Computed values

With r2SCAN meta-GGA, we obtain for Ba1 F4 Ni1 in Cmc21 a largest spin moment on one atom of 1.740 μB. Experiment gives it an ordered moment of 1.96 μB (orthorhombic, for Ni, 4.2 K).
With LDA (VWN), we obtain for Ag1 Li2 P1 in P63/mmc a density of states within about 0.2 eV of the Fermi level of 0.072 states/eV per atom.